Simulation summary

When a neutral Ge vacancy (site 2 of 3) in SnGe3S2Se2 in R3m (32-atom cell, from the pure elements) is calculated with PBEsol, the formation enthalpy is 0.51 eV.
When the neutral Te<sub>Tl</sub> defect (8-fold site) in AgTl<sub>3</sub>Te<sub>2</sub> in P2<sub>1</sub>/c (24-atom cell, from the pure elements) is calculated with PBEsol, the formation enthalpy is 1.13 eV.
When the neutral La<sub>i</sub> defect in Sr<sub>2</sub>LaNbN<sub>4</sub> in Pmn2<sub>1</sub> (32-atom cell, from the pure elements) is calculated with r2SCAN (remark: doubtful), the formation enthalpy is 3.70 eV.
We ran r2SCAN-L on the neutral C<sub>i</sub> defect in V<sub>4</sub>MoAl in P4/mmm (24-atom cell, from the pure elements) (remark: doubtful: it includes the strain energy of another functional's geometry) and found that its formation enthalpy is 0.24 eV.
When a neutral Cd-on-Ge antisite in Ag2CdGeTe4 in I-4 (32-atom cell, from the pure elements) is calculated with SCAN+rVV10 (remark: doubtful: it includes the strain energy of another functional's geometry), the formation enthalpy is 0.06 eV.
We ran r2SCAN+D3(BJ)-ATM on the neutral Mg<sub>Zn</sub> defect (site 1 of 3) in MgZn<sub>3</sub>S<sub>2</sub>Te<sub>2</sub> in Pm (32-atom cell, from the pure elements) and found that its formation enthalpy is -0.99 eV.
When the neutral V<sub>Si</sub> defect in Hf<sub>3</sub>Cu<sub>4</sub>Si<sub>2</sub> in P-62m (27-atom cell, from the pure elements) is calculated with SOGGA11 (remark: doubtful: it includes the strain energy of another functional's geometry), the formation enthalpy is 2.65 eV.
We ran PET-OMat-S (machine-learned potential) on a neutral S vacancy (next to 3 Cd and 1 Zn) in CdZn3S2Te2 in P3m1 (32-atom cell, from the pure elements) and found that its formation enthalpy is 2.99 eV.
When the neutral V<sub>Sb</sub> defect (site 5 of 5) in In<sub>6</sub>AsSb<sub>5</sub> in C2 (36-atom cell, from the pure elements) is calculated with HSE06 (remark: doubtful: it includes the strain energy of another functional's geometry), the formation enthalpy is 2.95 eV.
When the neutral Sr<sub>i</sub> defect in SrLaPSe in R3m (28-atom cell, from the pure elements) is calculated with SevenNet-l3i5 (machine-learned potential), the formation enthalpy is 2.38 eV.
When the neutral Ca<sub>Ba</sub> defect in Ba<sub>2</sub>CaAu<sub>3</sub>Sn<sub>4</sub> in P-4m2 (30-atom cell, from the pure elements) is calculated with MACE-MPA-0 (machine-learned potential), the formation enthalpy is 0.54 eV.
We ran r2SCAN+D4 on a neutral Te vacancy (site 1 of 2) in Cd4HgS3Te2 in Cm (30-atom cell, from the pure elements) and found that its formation enthalpy is 2.10 eV.
When a neutral Al vacancy (6-fold site) in La3NiAl5 in P31m (27-atom cell, from the pure elements) is calculated with HSE06 (remark: doubtful: it includes the strain energy of another functional's geometry), the formation enthalpy is 1.96 eV.
When the neutral V<sub>Ge</sub> defect (next to 3 Ge and 1 Sn) in ordered Sn<sub>0.4</sub>Ge<sub>0.6</sub> in Cm (30-atom cell, Sn-rich) is calculated with WC (remark: doubtful: it includes the strain energy of another functional's geometry), the formation enthalpy is 0.77 eV.
When a neutral O vacancy (site 3 of 6) in RbAuI4O12 in P1 (36-atom cell, from the pure elements) is calculated with HSE06, the formation enthalpy is 1.42 eV.
We ran r2SCAN+D3(BJ)-ATM+SOC on the neutral Ga<sub>i</sub> defect in In<sub>5</sub>GaP<sub>3</sub>As<sub>3</sub> in Pmm2 (24-atom cell, from the pure elements) (remark: doubtful: it includes the strain energy of another functional's geometry) and found that its formation enthalpy is 2.61 eV.
We ran PET-MAD-S 1.6 (machine-learned potential) on the neutral Ag<sub>i</sub> defect in Ag<sub>5</sub>Cu<sub>2</sub> in I4/mmm (35-atom cell, Ag-rich) and found that its formation enthalpy is 2.26 eV.
We ran HSE06+D3(BJ) on a neutral Hf vacancy (site 2 of 2) in Hf4ZrSe10 in C2/m (45-atom cell, from the pure elements) (remark: doubtful: it includes the strain energy of another functional's geometry) and found that its formation enthalpy is 8.20 eV.
We ran r2SCAN+D4 on the neutral V<sub>Hg</sub> defect in ordered Hg<sub>0.2</sub>Zn<sub>0.8</sub>S in I-4 (40-atom cell, from the pure elements) and found that its formation enthalpy is 3.20 eV.
We ran LDA on the neutral V<sub>Cu</sub> defect (6-fold site) in YCu<sub>7</sub>O<sub>12</sub> in Im-3 (40-atom cell, from the pure elements) (remark: doubtful: it includes the strain energy of another functional's geometry) and found that its formation enthalpy is 4.05 eV.
We ran BEEF-vdW on the neutral Ga<sub>Ir</sub> defect (9-fold site) in Y<sub>4</sub>Ir<sub>4</sub>Ga in C2/m (27-atom cell, from the pure elements) (remark: doubtful: it includes the strain energy of another functional's geometry) and found that its formation enthalpy is 0.37 eV.
We ran PBEsol on a neutral Cd vacancy (site 5 of 7) in Cd7STe6 in R3m (42-atom cell, from the pure elements) and found that its formation enthalpy is 2.66 eV.
We ran HSE06 on a neutral Ag vacancy (site 4 of 5) in Ag5Cu4 in I4mm (36-atom cell, Ag-rich) (remark: doubtful: it includes the strain energy of another functional's geometry) and found that its formation enthalpy is 0.78 eV.
We ran PET-MAD-S 1.6 (machine-learned potential) on a neutral Sc-on-In antisite (4-fold site) in ScIn2S4 in Imma (28-atom cell, from the pure elements) and found that its formation enthalpy is -2.98 eV.
We ran PET-OMat-S (machine-learned potential) on the neutral V<sub>Bi</sub> defect in In<sub>3</sub>BiTe<sub>4</sub> in I4/mmm (32-atom cell, from the pure elements) and found that its formation enthalpy is 0.02 eV.
When a neutral F vacancy (site 1 of 3) in CsY2F7 in Cmmm (40-atom cell, from the pure elements) is calculated with r2SCAN, the formation enthalpy is 6.82 eV.
When the neutral V<sub>Nb</sub> defect (7-fold site) in Nb<sub>5</sub>Si<sub>4</sub> in P6<sub>3</sub>/mcm (36-atom cell, Nb-rich) is calculated with PET-MAD-S 1.6 (machine-learned potential), the formation enthalpy is 1.60 eV.
We ran HSE06 on the neutral V<sub>Ge</sub> defect (site 4 of 5) in ordered Ge<sub>0.3125</sub>Si<sub>0.6875</sub> in Cm (32-atom cell, Ge-rich) (remark: doubtful: it includes the strain energy of another functional's geometry) and found that its formation enthalpy is 3.37 eV.
When the neutral V<sub>Zn</sub> defect (site 5 of 7) in ordered Mg<sub>0.125</sub>Zn<sub>0.875</sub>O in Cm (32-atom cell, from the pure elements) is calculated with r2SCAN, the formation enthalpy is 6.09 eV.
When the neutral F<sub>i</sub> defect in Cd<sub>4</sub>Zn<sub>4</sub>SSe<sub>7</sub> in P3m1 (48-atom cell, from the pure elements) is calculated with SevenNet-l3i5 (machine-learned potential), the formation enthalpy is -1.99 eV.
We ran r2SCAN on the neutral Al<sub>N</sub> defect (site 1 of 2) in Ti<sub>5</sub>Al<sub>2</sub>N<sub>3</sub> in R-3m (40-atom cell, from the pure elements) and found that its formation enthalpy is 9.02 eV.
We ran PBEsol on the neutral V<sub>Ge</sub> defect (4-fold site) in Sr<sub>2</sub>Cu<sub>4</sub>InGe<sub>3</sub> in P-4m2 (30-atom cell, from the pure elements) (remark: doubtful) and found that its formation enthalpy is 1.54 eV.